First-principles data

At the r²SCAN level, cobalt nickel arsenide (CoNiAs) [P-62m] shows a lattice constant a of 6.032 Å, a lattice constant c of 3.388 Å, a density of 8.986 g/cm³, a mean distance to the nearest neighbour of 2.300 Å and a shortest distance between two atoms of 2.260 Å.
According to r2SCAN+rVV10, the (1 0 1) surface plane of Pt-Ni-Al compound Pt2Ni3Al5 [P4/mmm] (d_slab = 5.8 Å) (remark: doubtful) has a density of states within about 0.2 eV of the Fermi level of 0.517 states/eV per atom.
At the PET-OMat-S (machine-learned potential) level, the (1 0 0) surface plane of Ba-Mg-Ga compound BaMg2Ga6 [Immm] (d_slab = 8.6 Å) shows a surface energy of 0.6 J/m2.
At the WC level, the (1 0 0) surface plane of magnesium mercury zinc sulfide (Mg2HgZnS4) [I-42m] (d_slab = 14.2 Å) shows a calculated band gap of 1.9 eV.
According to r²SCAN, the FeB-type HfSi(0 0 1) surface [Pnma] (d_slab = 10.4 Å) has a mean distance to the nearest neighbour of 2.548 Å, a distance between the film's outermost nuclei of 9.451 Å and a shortest distance between two atoms of 2.403 Å.
At the GGA-PBEsol level, the Ag-Ir-Cu compound Ag2IrCu21 [P2/m] shows a density of 10.11 g/cm³, a mean distance to the nearest neighbour of 2.508 Å, a lattice constant a of 4.379 Å, a lattice constant b of 10.38 Å, a lattice constant c of 6.305 Å and a β of the conventional cell of 93.01 °.
According to GGA-PBEsol, Pt2I3Br2Cl [P1] has a formation energy of -0.4 eV/atom.
At the HSE06+D3(BJ) level, a neutral Va_S center (next to 3 Ta) in TaSn3S2Se6 [P3m1] (36 atoms per supercell) shows a density of states within about 0.4 eV of the Fermi level of 0.147 states/eV per atom.